First-principles data

InMo2O7F (P2/c); r2SCAN meta-GGA; elastic stiffness C44: 54.4 GPa; elastic stiffness C55: 37.1 GPa; elastic stiffness C66: 23.2 GPa; elastic stiffness C15: 1.3 GPa; elastic stiffness C25: 1.9 GPa; elastic stiffness C35: -4.3 GPa
Sc3C2F (Immm); r2SCAN meta-GGA; elastic stiffness C11: 296 GPa; elastic stiffness C12: 66.0 GPa; elastic stiffness C13: 49.0 GPa; elastic stiffness C22: 313 GPa; elastic stiffness C23: 59.2 GPa; elastic stiffness C33: 259 GPa
Hf₃GaC (hafnium gallium carbide) (Cmcm, #63); r2SCAN meta-GGA; elastic stiffness C44: 110 GPa; elastic stiffness C55: 121 GPa; elastic stiffness C66: 137 GPa
Sr₈MgAg₂ intermetallic (C2/m, #12); r2SCAN meta-GGA (remark: elastically unstable); elastic stiffness C46: 1.5 GPa
Ti4Co3Ir (R-3m); r2SCAN meta-GGA; elastic stiffness C11: 306 GPa; elastic stiffness C12: 122 GPa; elastic stiffness C13: 118 GPa; elastic stiffness C33: 302 GPa; elastic stiffness C44: 88.2 GPa; elastic stiffness C14: -4.1 GPa
BaLaAuS₃ (barium lanthanum gold sulfide) (Pnma, #62); r²SCAN+rVV10; elastic stiffness C11: 89.4 GPa; elastic stiffness C12: 27.0 GPa; elastic stiffness C13: 35.1 GPa; elastic stiffness C22: 113 GPa; elastic stiffness C23: 42.1 GPa; elastic stiffness C33: 75.3 GPa
zinc tantalate (ZnTa₂O₆) (Imm2, #44); r2SCAN meta-GGA; elastic stiffness C44: 80.0 GPa; elastic stiffness C55: 77.8 GPa; elastic stiffness C66: 33.0 GPa
CoPt₈ intermetallic (I4/mmm, #139); r2SCAN meta-GGA; elastic stiffness C11: 387 GPa; elastic stiffness C12: 173 GPa; elastic stiffness C13: 220 GPa; elastic stiffness C33: 341 GPa; elastic stiffness C44: 108 GPa; elastic stiffness C66: 65.3 GPa